First-principles data

| compound | space group | theory | remark | result |
|---|---|---|---|---|
| SrGeTeO6 | P312, no. 149 | DFT (r2SCAN) | signs depend on the cell's orientation | electronic contribution to the Pockels coefficient r22 0.41 pm/V; electronic contribution to the Pockels coefficient r41 0.00 pm/V |
| N-melilite (Y2Si3O3N4) | - | DFT (r2SCAN) | signs depend on the cell's orientation | electronic contribution to the Pockels coefficient r41 0.62 pm/V; electronic contribution to the Pockels coefficient r63 0.61 pm/V |
| HgZn2Te3 | Cc | r2SCAN and r2SCAN+rVV10 | signs depend on the cell's orientation | electronic contribution to the Pockels coefficient r33 -6.97 pm/V; electronic contribution to the Pockels coefficient r21 -4.69 pm/V; electronic contribution to the Pockels coefficient r62 -4.71 pm/V; electronic contribution to the Pockels coefficient r11 4.78 pm/V; electronic contribution to the Pockels coefficient r23 3.30 pm/V; electronic contribution to the Pockels coefficient r51 3.29 pm/V |
| Cu2SiSe2S | Cmc21, no. 36 | DFT (r2SCAN) | signs depend on the cell's orientation | electronic contribution to the Pockels coefficient r51 1.38 pm/V; electronic contribution to the Pockels coefficient r42 1.09 pm/V; electronic contribution to the Pockels coefficient r13 1.46 pm/V; electronic contribution to the Pockels coefficient r33 -0.91 pm/V; electronic contribution to the Pockels coefficient r23 1.25 pm/V |
| ZnGaAlTe4 | I-4, no. 82 | r2SCAN and r2SCAN+rVV10 | signs depend on the cell's orientation | electronic contribution to the Pockels coefficient r41 -4.16 pm/V; electronic contribution to the Pockels coefficient r63 -4.21 pm/V; electronic contribution to the Pockels coefficient r51 0.49 pm/V; electronic contribution to the Pockels coefficient r13 0.49 pm/V |
| GaAl4Sb5 | Imm2, no. 44 | r2SCAN and r2SCAN+rVV10 | signs depend on the cell's orientation | electronic contribution to the Pockels coefficient r13 -3.07 pm/V; electronic contribution to the Pockels coefficient r51 -3.09 pm/V; electronic contribution to the Pockels coefficient r42 2.95 pm/V; electronic contribution to the Pockels coefficient r23 2.96 pm/V; electronic contribution to the Pockels coefficient r33 -0.08 pm/V |
| CaMgTi2O6 | R3, no. 146 | DFT (r2SCAN) | signs depend on the cell's orientation | electronic contribution to the Pockels coefficient r33 0.81 pm/V; electronic contribution to the Pockels coefficient r11 0.19 pm/V; electronic contribution to the Pockels coefficient r13 0.02 pm/V; electronic contribution to the Pockels coefficient r51 0.02 pm/V; electronic contribution to the Pockels coefficient r41 0.00 pm/V; electronic contribution to the Pockels coefficient r22 0.11 pm/V |
| SrCaCr2O8 | I-4m2 | DFT (r2SCAN) | signs depend on the cell's orientation | electronic contribution to the Pockels coefficient r13 0.20 pm/V; electronic contribution to the Pockels coefficient r51 0.18 pm/V |
| alpha-lithium amide | I-4, no. 82 | DFT (r2SCAN) | signs depend on the cell's orientation | electronic contribution to the Pockels coefficient r63 0.21 pm/V; electronic contribution to the Pockels coefficient r41 0.21 pm/V; electronic contribution to the Pockels coefficient r51 -0.09 pm/V; electronic contribution to the Pockels coefficient r13 -0.09 pm/V |
| InAlP2 | I-42d | DFT (r2SCAN) | signs depend on the cell's orientation | electronic contribution to the Pockels coefficient r63 -2.00 pm/V; electronic contribution to the Pockels coefficient r41 -2.06 pm/V |
| CaAgInF6 | P42nm | DFT (r2SCAN) | signs depend on the cell's orientation | electronic contribution to the Pockels coefficient r13 0.58 pm/V; electronic contribution to the Pockels coefficient r51 0.56 pm/V; electronic contribution to the Pockels coefficient r33 -0.15 pm/V |
| GaPSeS3 | P1, no. 1 | DFT (r2SCAN) | signs depend on the cell's orientation | electronic contribution to the Pockels coefficient r52 3.03 pm/V; electronic contribution to the Pockels coefficient r41 3.04 pm/V; electronic contribution to the Pockels coefficient r63 3.15 pm/V; electronic contribution to the Pockels coefficient r23 -1.67 pm/V; electronic contribution to the Pockels coefficient r51 1.47 pm/V; electronic contribution to the Pockels coefficient r13 1.52 pm/V |